Simulation summary

a (0 1 0)-oriented NaCdAs surface (No. 62) (8.9 Å thick) was studied in HISS, where its calculated min. direct gap equals 0.909 eV.